{"compound": "Ce2Pt5RhB2", "space_group": "I4/mmm, no. 139", "method": "GGA-PBEsol", "formation enthalpy [eV atom⁻¹]": -0.61}
{"compound": "Ag2HgSeI2", "space_group": "Cmc21", "method": "r²SCAN", "formation enthalpy [eV atom⁻¹]": -0.38}
{"compound": "Rh3CuGa4", "space_group": "I4/mmm", "method": "r²SCAN", "formation enthalpy [eV atom⁻¹]": -0.53}
{"compound": "TaMo3CN", "space_group": "Imm2", "method": "r²SCAN", "formation enthalpy [eV atom⁻¹]": -0.37}
{"compound": "Pd8AuSn2", "space_group": "C2/m, no. 12", "method": "HSE06", "remark": "doubtful: it includes the strain energy of another functional's geometry", "formation enthalpy [eV atom⁻¹]": -0.50}
{"compound": "ordered Ta0.5Nb0.5Te4", "space_group": "P422, no. 89", "method": "SCAN", "formation enthalpy [eV atom⁻¹]": -0.29}
{"compound": "Nb2W2Mo3", "space_group": "C2/m, no. 12", "method": "PET-OMat-S (machine-learned potential)", "formation enthalpy [eV atom⁻¹]": -0.06}
{"compound": "Zr4Ti2NbBi", "space_group": "Amm2, no. 38", "method": "PET-OMat-S (machine-learned potential)", "formation enthalpy [eV atom⁻¹]": -0.01}
{"compound": "SnCd2HgSe4", "space_group": "I-4", "method": "HSE06", "formation enthalpy [eV atom⁻¹]": -0.46}
{"compound": "Ga2NP", "space_group": "Cm, no. 8", "method": "HSE06", "formation enthalpy [eV atom⁻¹]": -0.27}
{"compound": "ordered PbSe0.625S0.125Te0.25", "space_group": "F222, no. 22", "method": "HSE06", "formation enthalpy [eV atom⁻¹]": -0.55}
{"compound": "ordered In0.625Ga0.375P0.5As0.5", "space_group": "Cm, no. 8", "method": "HSE06", "formation enthalpy [eV atom⁻¹]": -0.37}
{"compound": "MgCd3TeSe3", "space_group": "R3m", "method": "SCAN", "formation enthalpy [eV atom⁻¹]": -0.80}
{"compound": "PtSnV2Se8", "space_group": "C2/m, no. 12", "system": "two-dimensional crystal, layer count 1", "method": "LDA", "remark": "doubtful: it includes the strain energy of another functional's geometry", "formation enthalpy [eV atom⁻¹]": -0.33}
{"compound": "AgAuAs2O4", "space_group": "Pm, no. 6", "method": "r2SCAN+D3(BJ)", "formation enthalpy [eV atom⁻¹]": -0.74}
{"compound": "ordered W1.5Mo0.5Cr", "space_group": "P4/mmm, no. 123", "method": "HSE06", "remark": "doubtful: it includes the strain energy of another functional's geometry", "formation enthalpy [eV atom⁻¹]": 0.34}
{"compound": "ordered In0.125Ga0.875Sb", "space_group": "Fmm2, no. 42", "method": "vdW-DF3-opt2", "formation enthalpy [eV atom⁻¹]": -0.12}
{"compound": "ordered BaZnSe0.5S1.5", "space_group": "Pm, no. 6", "method": "MACE-MPA-0 (machine-learned potential)", "formation enthalpy [eV atom⁻¹]": -1.33}
{"compound": "Ge5S6", "space_group": "C2/m, no. 12", "method": "LDA", "remark": "doubtful: it includes the strain energy of another functional's geometry", "formation enthalpy [eV atom⁻¹]": -0.36}
{"compound": "Ti4Co3IrRh4", "space_group": "P2/c, no. 13", "method": "MACE-MPA-0 (machine-learned potential)", "formation enthalpy [eV atom⁻¹]": -0.53}
{"compound": "ordered Cd0.4Zn0.6S0.8Se0.2", "space_group": "Imm2, no. 44", "method": "r2SCAN+SOC", "remark": "doubtful: it includes the strain energy of another functional's geometry", "formation enthalpy [eV atom⁻¹]": -0.88}
{"compound": "Sr2Zn2In3Ga3", "space_group": "C2", "method": "r2SCAN+SOC", "formation enthalpy [eV atom⁻¹]": -0.41}
{"compound": "TaHf2S4Te2", "space_group": "Cm, no. 8", "method": "optB88-vdW", "formation enthalpy [eV atom⁻¹]": -1.20}
{"compound": "RhAuIn4", "space_group": "P4/mmm, no. 123", "method": "HSE06", "remark": "doubtful: it includes the strain energy of another functional's geometry", "formation enthalpy [eV atom⁻¹]": -0.38}